Calculated properties

| Compound | Symmetry | System | Functional | Remark | Result | expt. |
|---|---|---|---|---|---|---|
| RbB₃O₅ | P2₁2₁2₁ | - | r2SCAN | signs depend on the cell's orientation | second-harmonic generation coefficient d14 0.08 pm/V | - |
| La₄N₂Se₂S | C2/m | - | r2SCAN + SOC | The undoped crystal's own electrons and holes change the coefficient by 10 μV/K or more up to 10¹⁸ per cm³ at 900 K, and the second set's often at heavier doping and lower temperature too. Those values hang on the gap, and on giving electrons and holes the same relaxation time. r2SCAN usually makes a gap too narrow. HSE06 gives these bands a gap of 1.62 eV | intrinsic S(600 K) along the σ_max axis -862 μV/K; intrinsic S(900 K) along the σ_max axis -652 μV/K; S (undoped, second-best conducting axis, 600 K) 1076 μV/K; S (undoped, second-best conducting axis, 900 K) 726 μV/K; intrinsic S at T = 600 K along the principal axis with the smallest σ 123 μV/K; intrinsic S at T = 900 K along the principal axis with the smallest σ 134 μV/K | - |
| KCuZrSe₃ | Cmcm | - | r2SCAN | - | ε∞ 8.79; phonon contribution to the static permittivity 64.6; optical refractive index 2.96; Δn 1.148; sub-bandgap reflectance 0.246; electronic polarizability 25.2 Å³ per formula unit | - |
| Cu₃MoO₃F₃ | R3 | - | r2SCAN | signs depend on the cell's orientation | purely electronic Pockels coefficient r33 -6.09 pm/V; purely electronic Pockels coefficient r13 1.56 pm/V; purely electronic Pockels coefficient r51 3.05 pm/V; purely electronic Pockels coefficient r22 -0.68 pm/V; purely electronic Pockels coefficient r41 0.00 pm/V; purely electronic Pockels coefficient r11 -0.17 pm/V | - |
| GdO₂ | C2/m | T = 600 K | r2SCAN | - | cutoff frequency for 50% of the phonon heat transport in 100 nm grains 89 cm^-1; cutoff frequency for 90% of the phonon heat transport in 100 nm grains 199 cm^-1 | - |
| antiperovskite Ca3BiN | Pm-3m | - | r2SCAN + SOC | The undoped crystal's own electrons and holes change the coefficient by 10 μV/K or more up to 10¹⁸ per cm³ at 600 K and up to 10¹⁹ at 900 K, and the second set's often at heavier doping and lower temperature too. Those values hang on the gap, and on giving electrons and holes the same relaxation time. r2SCAN usually makes a gap too narrow. HSE06 gives these bands a gap of 0.63 eV | ni at 300 K 2.5e+15 per cm³; ni at 600 K 3.7e+17 per cm³; ni at 900 K 2.7e+18 per cm³ | - |
| Bi₂Cu₂O₂TeS | P4mm | - | r2SCAN | - | highest longitudinal piezoelectric constant e 1.51 C/m²; max. longitudinal piezo coefficient d 17.6 pC/N; maximum shear piezoelectric charge constant 34.6 pC/N; hydrostatic piezoelectric strain coefficient (magnitude) 15.0 pC/N; maximum longitudinal piezoelectric voltage coefficient g33* 43.3 mV m/N; (k_t²)_max 6.6 % | - |
| NbSiAs | P4/nmm | - | r2SCAN + SOC | The undoped crystal's own electrons and holes change the coefficient by 10 μV/K or more up to 10²¹ per cm³ at 300 K, up to 10²¹ at 600 K and up to 10²¹ at 900 K, and the second set's often at heavier doping and lower temperature too. Those values, of which some even have their sign reversed, hang on the overlap, and on giving electrons and holes the same relaxation time. r2SCAN can close a real gap. HSE06 gives these bands no gap | ni at 300 K 4.1e+20 per cm³; ni at 600 K 5.7e+20 per cm³; ni at 900 K 7.7e+20 per cm³ | - |
| Ca₄Bi₂O₉ | P3̄c1 | - | r2SCAN | without LO-TO splitting | top zone-centre optical mode 604 cm^-1 | - |
| SrCaLaBiO₆ | P4̄n2 | - | r2SCAN | - | E_hull 88 meV/atom; energy of cohesion 5.27 eV per atom; density 6.39 g/cm3; energy of formation including the spin-orbit interaction -2.512 eV per atom | - |
| ErMn2O5 | Pbam | at 600 K | r2SCAN+U | - | κL 4.4 W/(m·K); isotopically pure κph 4.4 W/(m·K); κph with boundary scattering for 100 nm grains 3.2 W/(m·K); lattice heat diffusivity 1.2 mm²/s; constant-volume volumetric heat capacity ρc_v 3.54 MJ/(m³ K); heat-capacity-weighted anharmonic phonon linewidth as a percentage of frequency 2.7 | - |
| Ba(AsF₆)₂ | P1 | - | r2SCAN and r2SCAN+rVV10 | signs depend on the cell's orientation | purely electronic Pockels coefficient r22 -0.38 pm/V; purely electronic Pockels coefficient r12 0.26 pm/V; purely electronic Pockels coefficient r61 0.25 pm/V; purely electronic Pockels coefficient r52 0.14 pm/V; purely electronic Pockels coefficient r41 0.14 pm/V; purely electronic Pockels coefficient r32 0.02 pm/V | - |
| Ba₂NbF₈ | Cm | - | HSE06 | - | ε∞ 2.45; optical refractive index 1.57; Δn 0.023; sub-bandgap reflectance 0.049; electronic polarizability 13.2 Å³ per formula unit | - |
| CaPtGeO₆ | P3̄1c | - | r2SCAN | - | phonon band centre 376 cm^-1; ΘD from the first moment of the phonon DOS 722 K; widest phononic band gap 98 cm^-1; E_ZPE 70.0 meV/atom; cv at 298 K 0.414 J g⁻¹ K⁻¹ | - |
| AlNb₃(AsO₄)₆ | R3 | - | r2SCAN | - | maximum thickness-shear-mode (TSM) coupling coefficient k² 0.2 %; thin-film piezo coefficient e31f (max.) 0.15 C/m²; energy harvesting figure of merit in the optimum orientation 0.21 GPa | - |
| CrSiF6·4H2O | P21/c | - | r2SCAN+U+rVV10 and HSE06 | - | wavenumber of the highest-lying longitudinal polar phonon 3636 cm^-1 | - |
| alpha-Al₄SiC₄ | - | - | r2SCAN | without LO-TO splitting | top zone-centre optical mode 913 cm^-1 | - |
| Ni4Nb2O9 | Pbcn | - | r2SCAN+U | - | O a-axis RMS displacement at 298 K 0.074 Å; root mean square displacement (RMSD) of O along the crystallographic b axis at 298 K 0.071 Å; square root of the c-axis mean-square displacement (MSD) of O at 298 K 0.077 Å | - |
| Sc₄PdPt₂Zn | R3̄m | - | PBEsol + SOC | - | Tc using a Morel–Anderson pseudopotential μ* of 0.10 1.3 K; Tc using a Morel–Anderson pseudopotential μ* of 0.16 0.47 K | - |
| Ba₂CuAsO | P2₁/m | - | r2SCAN+rVV10 | - | averaged Ba self-IFC 76 N/m; averaged Cu self-IFC 85 N/m; averaged As self-IFC 95 N/m; averaged O self-IFC 74 N/m | - |
| Y4C7 | P21/c | - | r2SCAN | - | root-mean-square displacement of Y along one axis at 0 K 0.037 Å; root-mean-square displacement of C along one axis at 0 K 0.059 Å | - |
| corundum (Al₂O₃) | - | - | r2SCAN | - | ε∞ 3.06; phonon contribution to the static permittivity 6.88; optical refractive index 1.75; Δn 0.009; sub-bandgap reflectance 0.074; electronic polarizability 4.13 Å³ per formula unit | electronic permittivity 3.1 (single crystal, 300 K), refractive index 1.76 (sapphire, birefringent), size of the birefringence 0.008 (corundum, ruby and sapphire varieties) |
| Mg₆GaO₈ | Fm3̄m | - | r2SCAN | - | magnetic moment 0.07 Bohr magnetons per atom | - |
| MnZr(AsO₄)₂ | I4̄m2 | T = 300 K | r2SCAN+U | - | κL 6.9 W/(m·K); isotopically pure κph 6.9 W/(m·K); κph with boundary scattering for 100 nm grains 5.0 W/(m·K); lattice heat diffusivity 2.7 mm²/s; constant-volume volumetric heat capacity ρc_v 2.57 MJ/(m³ K); heat-capacity-weighted anharmonic phonon linewidth as a percentage of frequency 1.7 | - |